Calculated properties

HfZrCSi in #26
functional: GGA-PBEsol
heat of formation: -0.50 eV/atom

Mg2CdZnO4 in #160
functional: LAK
conduction-band effective mass: 0.30 m₀

pyrite-type SiAs2 in #205, neutral carbon in an interstitial position, As-rich limit, 24-atom supercell
functional: PET-OMat-S (machine-learned potential)
E_f: 2.39 eV

Ge2BiSb3Te8 in #6
functional: rev-vdW-DF2
heat of formation: -0.13 eV/atom